DFT results

Formula, Case, Functional, Remark, Relative permittivity ε_r in the b direction from the D–E chord between ±1 MV/cm, Polarization change ΔP along b under a field of 1 MV/cm applied in the stiffer sense [μC/cm²], "Energy storage density at 1 MV/cm along b, in the stiffer direction [J/cm³]", b-axis polarization induced by a 1 MV/cm field of the softer polarity [μC/cm²], Stored energy density at 1 MV/cm along the b axis for the softer field polarity [J/cm³]
"rutile-structured TiO2 with Ba-for-Ti and F-for-O substitutions (1 and 2, respectively, per 8-f.u. supercell)", "lowest-energy configuration found, relaxed at zero stress, space group Imm2, ideal rutile axes a ≤ b, single domain, clamped, 0 K", r²SCAN+rVV10 with PBEsol's Born charges and ε∞, this method missed its lab check; the rutile cell is partly reconstructed; undoped rutile TiO2 comes out much too soft, 31.9, 2.72, 1.35, 2.75, 1.37